Simulation summary

Formula, Space group, System, Method, Remark, CBM effective mass [m₀]
pyrite-type SiN2, -, "uniaxial ε_[001] = +2.4%, ε⊥ = 0", HSE06, -, 0.58
CaTiN2, I-42d, -, r²SCAN, doubtful, 1.46
Sr2CdH6, I4/mmm, -, r²SCAN, -, 0.45
C8O4S2, Pca21, -, r²SCAN+D3(BJ), -, 3.87
CdHgS2, P21/m, -, GLLB-SC, -, 0.20
ScTiNO2, Imma, -, r²SCAN, doubtful: the gap is so narrow that the bands may be inverted, 0.36
AgC2N3, Cmcm, -, rVV10, -, 0.42
Rb2GeClBr5, I4mm, -, GLLB-SC, -, 0.51